Simulation summary

r2SCAN+rVV10 gives the reaction Si-O + HBr → Si-Br + H-O of one molecule with one Si-O bond in non-crystalline SiOₓ of composition x = 1.75 (Si40O70 cell) (at one 1.63 Å bond picked as typical, with the attacked Si bonded to 3 O and 1 Si, and the leaving O to 2 Si at an angle of 147° to the bond, with the molecule beside it, before it reacts) (remark: the glass is a bond-switching model) an atoms-in-molecules (AIM) charge on the Si undergoing attack of 2.37 e, a Bader charge q(O) of the leaving atom of -1.64 e, an AIM charge on the bromine atom from the reactant molecule of -0.16 e and a Bader charge of the transferred hydrogen of 0.19 e.
rev-vdW-DF2 predicts that the reaction AlCpCl* → AlCl* + (Cp)* on Al/Cu-terminated θ-CuAl2(101) has a stretched Al-C bond length in the TS geometry (bond breaking) of 2.67 Å, a ν‡ (magnitude of the imaginary frequency, fixed slab) of 60 cm-1, a q_Bader(ads) at the TS of -0.28 e and a zero-point vibrational energy correction to the forward reaction barrier of -0.03 eV.
DD-r2SCAN predicts that a vacancy of As in zinc-blende AlAs in F-43m (net spin 0 μB at charge +3 and 1 μB at charge +2) (remark: one charge is never the lowest (negative U)) has a mass-weighted structural difference ΔQ = (Σ mi ΔR_i²)^½ between charge states +3 and +2 of 3.48 amu^½ Å and a maximum ionic displacement between the +3 and +2 charge states of 0.31 Å.
PBEsol on HSE06 geometries gives interstitial H (charge +1; 0.9 Å into the amorphous Si3N4 from the interface; nearest its centre are H at 0.0 Å, N at 1.0 Å and N at 2.3 Å) in a stack of Si3N4 on Si(001) (remark: atoms' shifts narrowly missed their lab check; one small model of the interface; a bond of the stack has broken) a defect-induced N 1s BE shift in the initial-state approximation (one atom, 1.0 Å from the defect center) of 0.58 eV, a defect-induced N 1s BE shift in the initial-state approximation (one atom, 2.3 Å from the defect center) of 0.42 eV, a defect-induced Si 2p XPS binding energy shift in the initial-state approximation, averaged over 2 atoms located 2.3 Å from the center of the defect of 0.41 eV, a defect-induced N 1s BE shift in the initial-state approximation (one atom, 2.7 Å from the defect center) of 0.58 eV, a defect-induced N 1s BE shift in the initial-state approximation (one atom, 2.8 Å from the defect center) of 0.31 eV and a defect-induced N 1s BE shift in the initial-state approximation (one atom, 2.9 Å from the defect center) of 0.35 eV.
RPBE on rescaled r2SCAN geometries predicts that an additional F atom in a-Ti42C17N41 (one amorphous cell, energetically most favourable site, Ti 1.96 Å, Ti 2.03 Å, N 2.52 Å nearby, zero-point energy excluded) (remark: not checked against measurements; a learned potential made the glass) has a ΔE_sol per atom from F2(g) at the lowest-energy site of -3.80 eV.
PBEsol ΔSCF on r2SCAN+rVV10 geometries predicts that a C atom (bonded to 2 H, C and P) of intact adsorbed BuPO3H2 on bare Ru(0001) (coverage 0.63 per nm²) (remark: its lab check passed, but had no case like this) has a C 1s binding energy (referenced to the Fermi level, calibrated to one measured line) of 284.93 eV.
HSE06 at r2SCAN's lattice predicts that Zr on the Sc site complexed with Al on the Sc site (ZrSc–AlSc) in cubic scandium(III) oxide in Ia-3, #206 (charge -1, C1 symmetry, atom: the defect's Al, with 6 O as neighbours) has a largest wavenumber from the one-atom partial Hessian (rest of the 80-site supercell frozen, one k-point) of 433 cm-1.
hybrid DFT (HSE06) gives W_i (within the layer) in free-standing single-layer WSi2N4 a favoured charge state q for EF in the middle of the gap of 0.00 e, a largest stable q (signed) of 1 e and a minimum stable charge state of -1 e.